At the at 0 K, r2SCAN level, hexagonal YGaO3 in P63cm shows a max. clamped EO coefficient rij of 0.61 pm/V, a highest ratio of constant-strain n³r to relative permittivity along the field of 0.41 pm/V and a constant-strain EO figure of merit n³r in the most favorable direction of 4.71 pm/V.

At the at 0 K, r2SCAN+rVV10 level, Ag2MgSiTe4 in I-42m shows a max. clamped EO coefficient rij of 5.83 pm/V, a largest product of refractive index cubed and clamped Pockels coefficient of 131.1 pm/V and a best-direction ratio of clamped n³r to the dielectric constant along the field of 13.32 pm/V.

According to at 0 K, r2SCAN, Ta2O2(Se2O5)(SeO3)2 in Pc has a max. clamped EO coefficient rij of 43.39 pm/V, a highest ratio of constant-strain n³r to relative permittivity along the field of 6.21 pm/V and a constant-strain EO figure of merit n³r in the most favorable direction of 391.9 pm/V.

At the at 0 K, r2SCAN+rVV10 level, B2CS in I-42d shows a max. clamped EO coefficient rij of 0.22 pm/V, a largest product of refractive index cubed and clamped Pockels coefficient of 4.7 pm/V and a best-direction ratio of clamped n³r to the dielectric constant along the field of 0.573 pm/V.

According to at 0 K, r2SCAN+rVV10, Sr(SeH)I in P63mc has a max. clamped EO coefficient rij of 3.90 pm/V, a largest product of refractive index cubed and clamped Pockels coefficient of 24.8 pm/V and a best-direction ratio of clamped n³r to the dielectric constant along the field of 3.46 pm/V.

According to at 0 K, r2SCAN+rVV10, K3Al2(PO4)3 in Pna21 has a max. clamped EO coefficient rij of 0.34 pm/V, a largest product of refractive index cubed and clamped Pockels coefficient of 1.1 pm/V and a best-direction ratio of clamped n³r to the dielectric constant along the field of 0.22 pm/V.

According to at 0 K, r2SCAN, HgAl2S4 in I-4 has a max. clamped EO coefficient rij of 5.28 pm/V, a highest ratio of constant-strain n³r to relative permittivity along the field of 6.49 pm/V and a constant-strain EO figure of merit n³r in the most favorable direction of 63.7 pm/V.

According to at 0 K, r2SCAN, AgBC4N4 in P-43m has a max. clamped EO coefficient rij of 0.41 pm/V, a highest ratio of constant-strain n³r to relative permittivity along the field of 0.50 pm/V and a constant-strain EO figure of merit n³r in the most favorable direction of 1.57 pm/V.

According to at 0 K, r2SCAN, AlSi3C3N in Pm has a max. clamped EO coefficient rij of 0.86 pm/V, a largest product of refractive index cubed and clamped Pockels coefficient of 13.1 pm/V and a highest ratio of constant-strain n³r to relative permittivity along the field of 1.21 pm/V.

At the at 0 K, r2SCAN+rVV10 level, BeGeAsP in Cc shows a max. clamped EO coefficient rij of 1.49 pm/V, a largest product of refractive index cubed and clamped Pockels coefficient of 50.8 pm/V and a best-direction ratio of clamped n³r to the dielectric constant along the field of 4.41 pm/V.

At the at 0 K, r2SCAN+rVV10 level, cristobalite-like GeSe2 in I-42d shows a max. clamped EO coefficient rij of 7.73 pm/V, a largest product of refractive index cubed and clamped Pockels coefficient of 141.8 pm/V and a best-direction ratio of clamped n³r to the dielectric constant along the field of 14.809 pm/V.